According to r2SCAN+rVV10, BaCa2S3 (space group P-3m1) has a slope of Eg versus pressure of -42.0 meV/GPa, a calculated slope of Eg versus the natural logarithm of volume of 2.35 eV, a calculated volume deformation potential of the minimum direct band gap of 2.14 eV and an incompressibility K of 56.0 GPa.